Computed values

bare Cu(100) substrate, ordered monolayer of the carboxylic acid C9H18O2 (R-COOH → RCOO* + ½ H2, R = octyl), molecular coverage 5.26 nm⁻², 2 per periodic cell by r2SCAN+rVV10 on rev-vdW-DF2 geometries (remark: not checked against measurements) => monolayer formation energy per molecule from the uncoated substrate and the vapor (negative values favorable) -1.80 eV, Φ_bare 4.66 eV
bare (0001) surface of α-Al2O3, ordered monolayer of the carboxylic acid C13H10O2 (R-COOH → RCOO* + H*, R = biphenyl-4-yl, H* on a surface anion), molecular coverage 5.11 nm⁻², 2 per periodic cell by optB88-vdW on rev-vdW-DF2 geometries (remark: not checked against measurements) => monolayer formation energy per molecule from the uncoated substrate and the vapor (negative values favorable) -3.23 eV
bare monoclinic HfO2(-111), ordered monolayer of the phosphonic acid C4H11O3P (R-PO(OH)2 → RPO3H* + H*, R = butyl, H* on a surface anion), 2.29 molecules per nm², 1 per cell by BEEF-vdW on rev-vdW-DF2 geometries (remark: not checked against measurements; protons moved, so the layer isn't quite the equation's product) => monolayer formation energy per molecule from the uncoated substrate and the vapor (negative values favorable) -3.15 eV